Simulation summary

formula & case & functional & remark & result \\
\hline
single rhodium adatom on suspended monolayer MoS2 (1H polytype) without defects & where it lands & r2SCAN+rVV10 & this method missed its lab check & vertical distance from the sheet midplane 2.72 angstrom \\
single Cr atom on defective monolayer h-BN (divacancy, free-standing) & where it lands & r2SCAN+rVV10 & this method missed its lab check & vertical distance from the sheet midplane 0.77 angstrom \\
isolated Mo atom on suspended defect-free single-layer h-BN, strained 6% biaxially in tension & where it lands & r2SCAN+rVV10 & this method missed its lab check & vertical distance from the sheet midplane 2.76 angstrom \\
one Li atom on substrate-free monolayer 1H-MoSe2 with a Mo-centred vacancy complex that includes all six Se neighbours, three from each face & at its deepest site & r2SCAN+rVV10 & - & vertical distance from the sheet midplane 0.85 angstrom; Bader partial charge of lithium 0.89 e; Hirshfeld-partitioned spin magnetization on Li 0.06 μ_B; total magnetic moment 5 μ_B; r_min(Li–Mo) 3.30 angstrom \\
single Sn atom on freestanding 1H-WS2 monolayer with an S divacancy formed by removing the top and bottom S atoms of one column & where it lands & r2SCAN+rVV10 & this method missed its lab check & vertical distance from the sheet midplane 2.44 angstrom \\
single magnesium adatom on suspended monolayer PtSe2 (1T polytype) without defects & at the transition state for passing through & r2SCAN+rVV10 & - & vertical distance from the sheet midplane 0.01 angstrom; Bader partial charge of magnesium 1.64 e; Hirshfeld-partitioned spin magnetization on Mg 0.00 μ_B; total magnetic moment 0 μ_B; r_min(Mg–Pt) 2.36 angstrom; r_min(Mg–Se) 2.43 angstrom \\
one silver atom on free-standing graphene with a single carbon vacancy whose 3 rim atoms are replaced by nitrogen & at the transition state for passing through & r2SCAN+rVV10 & - & vertical distance from the sheet midplane 0.02 angstrom; Bader partial charge of silver 0.77 e; Hirshfeld-partitioned spin magnetization on Ag 0.00 μ_B; total magnetic moment 0 μ_B; r_min(Ag–N) 1.92 angstrom; r_min(Ag–C) 2.30 angstrom \\
isolated Al atom on suspended single-layer h-BN containing a V_B, strained 2% biaxially in tension & where it lands & r2SCAN+rVV10 & this method missed its lab check & vertical distance from the sheet midplane 0.13 angstrom \\